DFT-PBEsol predicts that InGa2Al3N6 [Cm, monoclinic] (+1% uniaxial strain along [001], other dimensions held) has an average electron effective mass of 0.22 m0.

DFT-PBEsol gives Ba2ZrSnO6 [P4/mmm, tetragonal] (+2.4% biaxial strain in the (110) plane) an average electron effective mass of 0.39 m0.

DFT (LDA) gives Bi2Sc2Se3Te3 [Cm] an average electron effective mass of 0.42 m0.

DFT-PBE predicts that Ga3AlAs4 [Cm] has an average electron effective mass of 0.05 m0.

DFT-PBE gives Ge3N4 (germanium(IV) nitride) [I-43d, cubic] (+0.75% biaxial strain in the (111) plane) an average electron effective mass of 0.21 m0.

DFT (LDA) gives cristobalite silicon dioxide [P41212, tetragonal] (+1% biaxial strain in the (110) plane) an average electron effective mass of 0.54 m0. Experimentally, SiO2 (amorphous) has an electron mass of 0.5 m_e (film, tunnelling effective mass, thermally grown thin oxide, Fowler-Nordheim tunnelling).

r2SCAN+D3(BJ) predicts that B3P2As [I-4m2, tetragonal] (+0.5% uniaxial strain along [100]) has an average electron effective mass of 0.32 m0.

PBEsol+D3 gives β-NaFeO2-type lithium indium selenide (-3% biaxial strain in the (010) plane) an average electron effective mass of 0.21 m0.